Simulation summary

| crystal | symmetry | theory | result |
|---|---|---|---|
| ScInVCl6 | P-31c | r2SCAN+U+rVV10 | effective hole mass parallel to the ab plane 12 m0; c-axis hole effective mass 40 m0 |
| CsLi2Sb | Pmmn | r2SCAN+rVV10 | hole eff. mass (a direction) 0.21 m0; hole effective mass along the b axis 0.70 m0; c-axis hole effective mass 24 m0 |